DFT results

hydrogen diffusion along the Σ9 (114)[1-10] symmetric tilt grain boundary in bcc W; r2SCAN (remark: this method missed its lab check); segregation energy from the energetically most favorable site in bulk tungsten (negative if exothermic): -1.07 eV